First-principles data

Compound; Space group; Case; Functional; Computed band gap [eV]; experimental value
Mg3N3Ta; Cmcm; -1% biaxial strain parallel to (100); GGA-PBEsol; 0.00; -
Hf2TiO6; C2/m; -; r2SCAN+D3(BJ)-ATM; 3.42; -
2H-Se2W; -; uniaxial [0001] strain of -3%; TASK; 1.19; unstrained Se2W (layer-type, P63/mmc): band gap 1.2 eV
Ga5P3AsSb; R3m; -; r²SCAN; 0.17; -
AgCuFr2Te4Ti; C222; -; r2SCAN+D3(BJ); 1.24; -
Co2GaSc; I4/mmm; -; HSE; 0.00; -
Be4CdSSe4; I-4m2; -; evGW@r2SCAN; 3.72; -
Ag2HgPbSe2Te2; Fmm2; -; HISS; 0.00; -
TiAu5; Cmmm; at 15 GPa; LDA; 0.00; -
Ba3HfO9Zr2; P-3m1; shear strain of +3.38% between the [0001] and [11-20] directions; GW (G0W0@r2SCAN); 4.79; -
Rh3SbZn2; P-3m1; +3% axial strain along [11-20] at fixed cross-section; HSE; 0.00; -
Br2CsK; R-3m; -; TASK; 7.66; -
Al6NbTa; C2/m; -; MS-B86bl; 0.00; -
InGa3P2As2; R3m; -; MVS; 1.42; -
BaCu2Te2; P-3m1; -; HSE; 1.51; -
GaGeIO6; P312; cell parameters taken from GaPbIO6; GGA-PBEsol; 1.56; -